First-principles data

Calculations on ordered Hf0.5Ti0.5NbC2 (P2/m) with PBEsol yield an intrinsic resistivity at 300 K of 19.5 micro-ohm cm.
With PBEsol, we obtain for La2NCl (R-3m) an intrinsic resistivity at 300 K of 22.0 micro-ohm cm.
Calculations on HfZrAg (I4mm) with PBEsol yield an intrinsic resistivity at 300 K of 20.6 micro-ohm cm.
With PBEsol, we obtain for Ni2GaZn (P63/mmc) an intrinsic resistivity at 300 K of 10.1 micro-ohm cm.
Calculations on BaSrCuGa (R3m) with r2SCAN (remark: doubtful) yield an intrinsic resistivity at 300 K of 92.0 micro-ohm cm.
Measurements on AuSn (P63/mmc) find a resistivity of 11.1 μΩ cm (298 K). Calculations on AuSn (P2_1/m) with PBEsol yield an intrinsic resistivity at 300 K of 11.9 micro-ohm cm.
With r2SCAN, we obtain for Ta2NbCN2 (Pm) an intrinsic resistivity at 300 K of 27.1 micro-ohm cm.
Calculations on ScTiAuGa (P4mm) with r2SCAN yield an intrinsic resistivity at 300 K of 40.8 micro-ohm cm.
Calculations on Pd2AgAl (P4/mmm) with r2SCAN yield an intrinsic resistivity at 300 K of 4.5 micro-ohm cm.
With PBEsol, we obtain for La2AgCuSi2 (P-6m2) an intrinsic resistivity at 300 K of 47.5 micro-ohm cm.
Calculations on SrAgGa3 (I4mm) with r2SCAN yield an intrinsic resistivity at 300 K of 16.1 micro-ohm cm.
With PBEsol, we obtain for Mo5RuRhAl (Pmm2) an intrinsic resistivity at 300 K of 47.5 micro-ohm cm.